Relaxed structures from a DFT study of Ge on Ga's site at the As core of the 90° Shockley partial in GaAs (F-43m)

They can include metastable forms and reference structures, such as a clean host or a free molecule. Learned potentials proposed many of the starting structures, and made any amorphous part.

The defect in the dipole's cell (As288Ga287Ge, charge +1), relaxed in r2SCAN:
576
Lattice="19.6274 -19.6999 0.0151 21.968 19.6999 -0.0305 0 0 16.0337" pbc="T T T"
Ga 22.732 -15.992 0.01
As 15.68 -13.535 0.01
As 22.628 -13.537 0.007
Ga 18.009 -12.709 0.011
As 10.982 -10.253 0.021
As 17.971 -10.251 0.008
Ga 20.293 -9.434 0.005
As 20.326 -6.976 0.005
As 27.201 -6.992 -0.001
Ga 22.643 -6.153 0.002
Ga 29.503 -6.207 0.017
Ga 8.596 -6.115 0.017
Ga 15.706 -6.139 0
As 36.225 -3.811 -0.01
As 8.504 -3.66 0.017
As 22.765 -3.692 0
As 29.555 -3.747 0.011
Ga 3.812 -2.865 0.014
Ga 18.192 -2.868 0
As 18.535 -0.424 0
Ga 1.11 0.424 0.021
As 35.464 2.834 0.006
As 21.141 2.871 -0.004
Ga 16.641 3.747 -0.001
Ga 23.469 3.71 -0.007
Ga 37.802 3.713 -0.015
As 30.598 6.112 0.031
As 16.71 6.183 0.005
As 23.58 6.164 -0.003
Ga 19.002 6.987 -0.002
Ga 25.907 6.98 0.002
Ga 32.935 6.959 0
As 12.132 9.406 -0.014
As 19.022 9.435 0.002
As 25.945 9.44 -0.001
Ga 14.427 10.197 0.025
Ga 21.318 10.262 -0.006
Ga 28.27 10.264 0.011
As 21.28 12.719 -0.009
As 28.246 12.727 -0.006
Ga 16.686 13.438 -0.008
Ga 23.584 13.543 -0.012
As 23.473 16 -0.022
Ga 18.843 16.769 -0.019
As 3.445 -0.414 0.076
Ga 7.909 0.397 0.057
Ga 30.574 3.632 0.088
As 14.399 12.64 0.067
Ga 31.863 -3.026 0.208
Ga 13.889 0.615 0.268
As 32.405 -0.626 0.711
Ga 11.645 0.606 1.302
As 34.694 -0.606 1.75
Ga 12.18 -6.049 1.943
As 12.243 -3.568 1.851
As 28.789 -0.477 1.948
Ga 24.326 0.429 1.932
As 10.97 2.927 1.894
Ga 8.707 7.008 1.944
As 16.994 -16.802 2.022
Ga 19.306 -15.975 2.018
As 19.176 -13.528 2.013
As 26.048 -13.507 1.988
Ga 14.476 -12.743 2.018
Ga 21.485 -12.711 2.009
As 14.468 -10.263 2.008
As 21.443 -10.258 2.007
As 28.308 -10.259 1.988
Ga 30.617 -9.512 2
Ga 9.817 -9.387 2.03
Ga 16.805 -9.432 2.014
Ga 23.745 -9.433 2.006
As 30.606 -7.08 2.007
As 16.842 -6.965 2.018
As 23.77 -6.981 2.005
As 9.83 -6.897 2.016
Ga 19.18 -6.152 2.011
Ga 26.074 -6.176 2
As 5.024 -3.668 2.026
As 19.308 -3.692 2.016
As 26.165 -3.718 1.997
Ga 35.107 -3.051 2.002
Ga 21.644 -2.858 2.001
Ga 28.467 -2.935 2.014
Ga 14.687 -2.809 1.978
As 21.973 -0.409 1.983
Ga 17.502 0.41 2.03
Ga 39.272 0.454 1.997
As 4.241 2.873 1.999
As 17.716 2.867 2.003
As 24.635 2.875 1.987
Ga 34.129 3.562 2.038
Ga 20.018 3.698 2.003
Ga 27.003 3.676 1.999
Ga 6.497 3.753 1.959
Ga 13.213 3.815 1.968
As 27.085 6.143 2
As 34.106 6.064 1.989
As 13.27 6.235 2
As 20.127 6.153 2.002
Ga 15.573 6.979 2.009
Ga 22.432 6.988 2.002
Ga 29.43 6.951 2.042
As 15.58 9.416 2.025
As 22.47 9.446 2.001
As 29.462 9.436 2.015
Ga 17.869 10.232 2.008
Ga 24.784 10.273 2.001
As 17.831 12.683 2.01
As 24.76 12.734 1.996
Ga 20.115 13.518 1.995
Ga 27.079 13.571 2.001
As 20.005 15.978 1.987
Ga 22.287 16.815 1.979
As 21.948 19.274 1.975
Ga 32.89 -6.303 2.115
Ga 7.347 -2.792 2.063
As 15.212 -0.4 2.059
Ga 4.648 0.425 2.065
As 31.695 2.771 2.14
As 32.849 -3.862 2.238
As 7.029 -0.339 2.202
Ga 31.025 0.4 2.466
As 11.756 -0.363 3.632
Ga 11.194 -2.751 3.912
As 38.085 -0.433 3.925
Ga 27.643 0.407 3.904
Ga 35.735 0.443 3.919
Ga 9.86 3.797 3.923
As 9.847 6.229 3.941
As 20.444 -16.821 4.02
Ga 22.739 -15.993 4.021
As 15.682 -13.531 4.018
As 22.622 -13.543 4.014
Ga 18.009 -12.71 4.016
Ga 24.915 -12.723 4.007
As 10.984 -10.265 4.024
As 17.976 -10.255 4.013
As 24.867 -10.276 4.007
Ga 27.162 -9.481 3.997
Ga 13.306 -9.386 4.005
Ga 20.296 -9.438 4.011
As 20.33 -6.982 4.01
As 27.158 -7.046 4.004
As 13.325 -6.898 3.982
Ga 29.466 -6.338 4.011
Ga 22.643 -6.153 4.006
Ga 15.683 -6.108 4.02
Ga 8.674 -6 4.027
As 29.458 -3.921 4.001
As 36.234 -3.765 4.032
As 22.761 -3.698 4.002
As 15.78 -3.643 4.029
As 8.7 -3.493 4.03
Ga 3.784 -2.876 4.018
Ga 25.073 -2.875 3.998
Ga 18.163 -2.849 4.017
As 3.437 -0.422 4.014
As 25.346 -0.421 3.972
Ga 1.121 0.424 3.993
Ga 14.055 0.393 4.046
Ga 20.873 0.421 4.022
As 28.144 2.831 4.025
As 14.285 2.867 3.955
As 21.154 2.872 4.003
As 35.423 2.871 4.009
As 7.575 2.996 3.989
Ga 16.58 3.68 4.001
Ga 23.483 3.705 3.996
Ga 37.762 3.719 3.987
As 16.68 6.136 4.011
As 23.594 6.167 4
Ga 32.939 6.943 4.008
Ga 12.137 7.012 4.002
Ga 18.979 6.958 4.006
Ga 25.922 6.992 4.002
As 12.128 9.441 4.009
As 19.01 9.411 4.008
As 25.968 9.461 4.001
Ga 14.436 10.189 4.036
Ga 21.306 10.249 4.005
Ga 28.298 10.305 4.01
As 21.27 12.707 4.001
As 28.306 12.788 3.999
Ga 16.685 13.477 4.019
Ga 23.572 13.533 3.996
As 23.453 15.988 3.987
Ga 18.852 16.81 3.986
As 18.525 -0.406 4.074
Ga 30.559 3.618 4.139
As 30.594 6.101 4.073
As 14.42 12.622 4.078
Ga 31.663 -3.043 4.248
Ga 8.07 0.607 4.288
As 31.151 -0.639 4.777
Ga 10.309 0.596 5.327
As 28.847 -0.622 5.764
As 34.768 -0.481 5.928
Ga 39.259 0.428 5.942
As 10.941 2.919 5.904
As 16.963 -16.819 6.019
Ga 19.279 -15.99 6.022
As 19.166 -13.537 6.022
As 26.046 -13.506 6.025
Ga 14.51 -12.693 6.022
Ga 21.476 -12.72 6.02
As 21.434 -10.266 6.018
As 28.309 -10.263 6.001
As 14.487 -10.229 6.006
Ga 30.609 -9.489 6.029
Ga 9.818 -9.392 6.029
Ga 16.821 -9.419 6.015
Ga 23.736 -9.444 6.009
As 30.601 -7.057 6.038
As 16.857 -6.962 6.009
As 23.756 -6.994 6.012
As 9.829 -6.902 6.027
Ga 19.191 -6.15 6.013
Ga 26.06 -6.205 6.01
Ga 12.177 -6.051 6.007
As 26.126 -3.758 6.01
As 4.998 -3.698 6.014
As 19.319 -3.696 6.008
As 12.23 -3.565 6.005
Ga 28.422 -3.027 5.985
Ga 21.653 -2.863 6.009
Ga 35.074 -2.947 6.02
Ga 7.307 -2.812 6.013
As 21.989 -0.416 6.017
Ga 24.304 0.441 5.997
As 4.236 2.877 6.013
As 17.695 2.863 6.011
As 24.618 2.885 6.008
Ga 13.232 3.708 5.969
Ga 20.011 3.686 6.004
Ga 26.971 3.704 6.003
Ga 6.502 3.754 6.018
As 20.122 6.146 6.009
As 13.256 6.158 5.99
As 27.075 6.163 6.013
As 34.156 6.159 6.013
Ga 8.711 6.997 5.962
Ga 15.553 6.954 6.016
Ga 22.431 6.977 6.004
Ga 29.416 6.979 6.049
As 15.573 9.398 6.037
As 22.467 9.435 6.006
As 29.456 9.453 6.022
Ga 17.865 10.217 6.011
Ga 24.781 10.259 6.005
As 17.837 12.666 6.01
As 24.749 12.718 5.999
Ga 20.115 13.526 6.003
Ga 27.066 13.548 5.997
As 20.006 15.986 5.993
Ga 22.288 16.826 5.991
As 21.976 19.287 5.966
Ga 32.895 -6.297 6.092
Ga 14.643 -2.781 6.056
As 6.747 -0.403 6.092
Ga 4.468 0.414 6.053
Ga 17.326 0.418 6.071
Ga 34.227 3.701 6.051
As 32.865 -3.86 6.173
As 14.933 -0.332 6.196
As 31.904 2.83 6.154
Ga 32.543 0.451 6.463
As 10.196 -0.39 7.637
Ga 10.816 -2.776 7.912
As 25.505 -0.42 7.938
Ga 27.893 0.422 7.898
Ga 35.926 0.397 7.888
Ga 9.874 3.766 7.925
As 20.434 -16.823 8.027
Ga 22.728 -15.994 8.027
As 15.683 -13.525 8.027
As 22.627 -13.538 8.024
Ga 18.007 -12.704 8.028
Ga 24.91 -12.68 8.016
As 10.982 -10.248 8.038
As 17.973 -10.246 8.024
As 24.88 -10.237 8.016
Ga 13.316 -9.41 8.014
Ga 20.294 -9.432 8.022
Ga 27.184 -9.441 8.005
As 20.327 -6.974 8.022
As 27.201 -6.992 8.016
As 13.357 -6.94 7.99
Ga 22.644 -6.152 8.019
Ga 29.503 -6.205 8.034
Ga 8.596 -6.116 8.034
Ga 15.706 -6.137 8.017
As 36.227 -3.796 8.004
As 8.503 -3.66 8.033
As 15.834 -3.683 8.011
As 22.765 -3.691 8.017
As 29.559 -3.745 8.028
Ga 3.81 -2.865 8.031
Ga 18.193 -2.867 8.017
Ga 25.083 -2.863 8.009
As 18.536 -0.424 8.017
As 38.219 -0.436 7.967
Ga 1.109 0.419 8.04
Ga 20.855 0.422 8
As 35.446 2.831 8.024
As 7.63 2.876 7.998
As 21.141 2.871 8.012
As 28.181 2.861 7.983
As 14.359 2.997 8.006
Ga 16.641 3.747 8.015
Ga 23.469 3.71 8.01
Ga 37.758 3.72 8.005
As 30.599 6.112 8.048
As 9.841 6.2 7.961
As 16.71 6.183 8.021
As 23.58 6.165 8.014
Ga 12.139 6.973 7.991
Ga 19.001 6.989 8.014
Ga 25.908 6.98 8.018
Ga 32.935 6.966 8.017
As 12.132 9.406 8.003
As 19.021 9.437 8.019
As 25.945 9.44 8.015
Ga 14.427 10.197 8.041
Ga 21.318 10.263 8.011
Ga 28.271 10.265 8.027
As 21.279 12.719 8.008
As 28.245 12.728 8.011
Ga 16.684 13.459 8.007
Ga 23.582 13.544 8.005
As 23.472 16 7.995
Ga 18.847 16.799 7.997
As 3.446 -0.415 8.094
Ga 7.905 0.396 8.074
Ga 30.578 3.629 8.102
As 14.402 12.639 8.083
Ga 31.867 -3.018 8.23
Ga 13.889 0.615 8.284
As 32.426 -0.627 8.741
Ga 11.644 0.605 9.318
As 34.719 -0.618 9.769
As 12.242 -3.568 9.868
Ga 24.326 0.429 9.949
As 10.97 2.927 9.911
As 16.985 -16.81 10.026
Ga 19.293 -15.979 10.031
As 19.175 -13.529 10.028
As 26.047 -13.508 10.004
Ga 14.473 -12.735 10.03
Ga 21.483 -12.712 10.025
As 14.469 -10.257 10.025
As 21.443 -10.258 10.023
As 28.306 -10.262 10.004
Ga 30.614 -9.515 10.017
Ga 9.817 -9.387 10.047
Ga 16.805 -9.429 10.03
Ga 23.745 -9.433 10.023
As 30.603 -7.086 10.023
As 16.843 -6.962 10.035
As 23.77 -6.981 10.021
As 9.83 -6.896 10.034
Ga 19.18 -6.151 10.028
Ga 26.074 -6.176 10.017
Ga 12.18 -6.048 9.96
As 5.023 -3.668 10.044
As 19.308 -3.691 10.033
As 26.165 -3.717 10.014
Ga 35.1 -3.04 10.021
Ga 21.644 -2.857 10.018
Ga 28.467 -2.933 10.028
Ga 14.686 -2.809 9.995
As 28.788 -0.474 9.965
As 21.974 -0.409 10.001
Ga 17.501 0.41 10.047
Ga 39.275 0.439 9.981
As 4.24 2.871 10.015
As 17.716 2.868 10.02
As 24.634 2.876 10.004
Ga 34.146 3.582 10.019
Ga 20.018 3.698 10.02
Ga 27.002 3.676 10.013
Ga 6.496 3.752 9.976
Ga 13.212 3.815 9.985
As 27.086 6.144 10.017
As 34.102 6.079 10.011
As 13.27 6.234 10.017
As 20.127 6.154 10.019
Ga 8.706 7.006 9.961
Ga 15.573 6.979 10.026
Ga 22.432 6.988 10.019
As 15.58 9.416 10.041
As 22.47 9.447 10.018
As 29.462 9.436 10.031
Ga 17.868 10.236 10.024
Ga 24.784 10.274 10.018
As 17.83 12.686 10.022
As 24.759 12.734 10.013
Ga 20.115 13.521 10.013
Ga 27.078 13.571 10.018
As 20.004 15.976 9.999
Ga 22.285 16.817 9.997
As 21.955 19.274 10.001
Ga 32.887 -6.312 10.128
Ga 7.346 -2.792 10.081
As 15.211 -0.4 10.076
Ga 4.645 0.423 10.083
Ga 29.431 6.952 10.056
As 7.028 -0.34 10.22
As 31.704 2.778 10.153
As 32.852 -3.878 10.251
Ga 31.027 0.406 10.461
As 11.756 -0.363 11.649
Ga 11.194 -2.751 11.929
As 38.076 -0.433 11.923
Ga 27.646 0.408 11.92
Ga 35.712 0.431 11.891
Ga 9.86 3.797 11.939
As 20.445 -16.821 12.032
Ga 22.74 -15.993 12.037
As 15.681 -13.533 12.028
As 22.622 -13.543 12.03
Ga 18.008 -12.711 12.029
Ga 24.915 -12.723 12.023
As 10.983 -10.263 12.046
As 17.975 -10.256 12.029
As 24.867 -10.276 12.024
Ga 27.162 -9.481 12.013
Ga 13.306 -9.385 12.022
Ga 20.296 -9.438 12.027
As 20.33 -6.982 12.026
As 27.158 -7.046 12.021
As 13.325 -6.898 12
Ga 29.466 -6.339 12.026
Ga 22.643 -6.153 12.023
Ga 15.683 -6.108 12.037
Ga 8.674 -6 12.044
As 29.458 -3.921 12.016
As 36.236 -3.769 12.043
As 22.761 -3.698 12.019
As 15.78 -3.643 12.046
As 8.7 -3.493 12.048
Ga 3.784 -2.876 12.036
Ga 25.073 -2.875 12.014
Ga 18.163 -2.849 12.034
As 3.437 -0.422 12.038
As 25.348 -0.421 11.991
Ga 1.121 0.424 12.012
Ga 20.873 0.421 12.039
As 28.143 2.832 12.041
As 14.285 2.867 11.972
As 21.154 2.872 12.019
As 35.421 2.865 12.004
As 7.575 2.996 12.005
Ga 16.579 3.68 12.018
Ga 23.483 3.705 12.012
Ga 37.76 3.716 11.986
As 16.68 6.136 12.028
As 9.847 6.229 11.957
As 23.594 6.167 12.017
Ga 32.939 6.945 12.025
Ga 12.137 7.011 12.019
Ga 18.978 6.958 12.022
Ga 25.922 6.992 12.018
As 12.128 9.439 12.025
As 19.01 9.411 12.023
As 25.968 9.461 12.018
Ga 21.306 10.249 12.022
Ga 28.299 10.305 12.027
As 21.27 12.707 12.017
As 28.306 12.788 12.016
Ga 16.685 13.473 12.034
Ga 23.572 13.532 12.014
As 23.453 15.988 12.004
Ga 18.852 16.812 11.994
As 18.525 -0.406 12.091
Ga 14.055 0.394 12.063
Ga 30.554 3.622 12.139
As 30.593 6.104 12.09
Ga 14.437 10.186 12.053
As 14.42 12.618 12.092
Ga 31.667 -3.051 12.25
Ga 8.07 0.606 12.305
As 31.156 -0.643 12.774
Ga 10.309 0.596 13.343
As 28.856 -0.62 13.78
Ga 39.249 0.44 13.917
As 10.941 2.919 13.921
As 16.972 -16.813 14.02
Ga 19.291 -15.987 14.034
As 19.166 -13.536 14.037
As 26.047 -13.505 14.041
Ga 14.513 -12.699 14.033
Ga 21.478 -12.72 14.036
As 21.434 -10.266 14.034
As 28.309 -10.262 14.018
As 14.487 -10.234 14.023
Ga 30.61 -9.489 14.045
Ga 9.817 -9.392 14.047
Ga 16.82 -9.422 14.031
Ga 23.737 -9.443 14.026
As 16.856 -6.964 14.026
As 23.756 -6.994 14.029
As 9.829 -6.902 14.046
Ga 19.19 -6.152 14.029
Ga 26.06 -6.204 14.027
Ga 12.177 -6.051 14.024
As 26.127 -3.756 14.026
As 4.999 -3.699 14.031
As 19.318 -3.697 14.025
As 12.23 -3.565 14.022
Ga 28.424 -3.026 13.999
Ga 35.085 -2.977 14.039
Ga 21.653 -2.864 14.025
Ga 7.308 -2.811 14.03
As 34.759 -0.484 13.956
As 21.989 -0.416 14.034
Ga 24.305 0.44 14.014
As 4.237 2.877 14.029
As 17.695 2.863 14.028
As 24.618 2.885 14.025
Ga 13.232 3.708 13.986
Ga 20.011 3.686 14.021
Ga 26.97 3.704 14.018
Ga 34.221 3.684 14.029
Ga 6.503 3.755 14.035
As 20.121 6.146 14.025
As 34.16 6.147 14.033
As 13.256 6.158 14.007
As 27.074 6.164 14.03
Ga 8.712 6.998 13.979
Ga 15.553 6.953 14.033
Ga 22.431 6.976 14.021
As 22.467 9.435 14.023
As 29.455 9.454 14.04
Ga 17.866 10.213 14.027
Ga 24.781 10.258 14.022
As 17.838 12.662 14.025
As 24.75 12.717 14.016
Ga 20.115 13.523 14.02
Ga 27.067 13.548 14.014
As 20.005 15.989 14.004
Ga 22.29 16.825 14.008
As 21.965 19.286 13.99
As 30.602 -7.056 14.054
Ga 32.897 -6.299 14.105
Ga 14.642 -2.781 14.073
As 6.749 -0.402 14.111
Ga 4.471 0.415 14.071
Ga 17.326 0.418 14.088
Ga 29.414 6.979 14.065
As 15.573 9.397 14.054
As 32.863 -3.858 14.184
As 14.932 -0.332 14.214
As 31.896 2.835 14.167
Ga 32.511 0.46 14.479
As 10.198 -0.39 15.653
Ga 10.816 -2.776 15.929
Ga 27.896 0.421 15.916
Ge 35.912 0.384 15.908
Ga 9.875 3.767 15.941
As 20.437 -16.82 16.043
Ga 24.912 -12.679 16.033
As 24.881 -10.236 16.032
Ga 13.316 -9.414 16.031
Ga 27.185 -9.441 16.021
As 13.356 -6.943 16.007
As 15.833 -3.684 16.028
Ga 25.083 -2.863 16.026
As 25.507 -0.42 15.955
As 38.227 -0.427 15.981
Ga 20.854 0.422 16.017
As 7.631 2.877 16.015
As 28.181 2.86 16
As 14.359 2.997 16.023
As 9.842 6.201 15.978
Ga 12.139 6.974 16.008
